Simulation summary

At the RPBE//rev-vdW-DF2 level, 1,3-CHD_ads → cyclo[CH2CHCHCHCHCH]_ads + H_ads on the (10-11) facet of Ru (chd: 1,3-cyclohexadiene) (remark: the top lies below the separated reactants or products) shows an intrinsic activation energy of the surface step, from the adsorbed reactant of -0.15 eV and a transition-state level on the energy profile, with the gas-phase reactant as zero of -1.04 eV.
According to optB88-vdW//rev-vdW-DF2, the reaction CN* → C* + N* on Mo(110) (remark: the same calculation in rev-vdW-DF2 missed its lab check) has an intrinsic activation energy of the surface step, from the adsorbed reactant of 1.43 eV.